DFT results

DFT (PBEsol) gives Ta5Au [Cmmm] a bulk modulus B of 214 GPa.

r2SCAN meta-GGA predicts that AgCd₂AlS₄ [I4̄2m, #121] has a bulk modulus B of 65 GPa.

HISS gives Sr₂Pd₃ZnSi₄ [P4̄m2, #115] a bulk modulus B of 97 GPa.

MACE-MPA-0 (machine-learned potential) predicts that SrTaNiAs2 [F222] has a bulk modulus B of 71 GPa.

PET-MAD-S 1.6 (machine-learned potential) gives AuInBi [R-3m] a bulk modulus B of 59 GPa.

PET-OMAD-S (machine-learned potential) predicts that TaAsTe [Immm, #71] has a bulk modulus B of 99 GPa.

DFT (PBEsol) predicts that YSc₂InN₄ [P2/m, #10] has a bulk modulus B of 190 GPa.

DFT (PBEsol) predicts that Pt₃Sn₄ [R3̄m, #166] has a bulk modulus B of 126 GPa.

DFT (PBEsol) predicts that Na₂PdZnO₄ [P2/m, #10] has a bulk modulus B of 112 GPa.

DFT (PBEsol) predicts that K₂Au₂ZrTe₄ [C222, #21] has a bulk modulus B of 27 GPa.

HSEsol predicts that VCd₃Ga₃ [R3̄m, #166] has a bulk modulus B of 94 GPa.

PET-OMat-S (machine-learned potential) predicts that Ti5Ir6Zn [Immm] has a bulk modulus B of 208 GPa.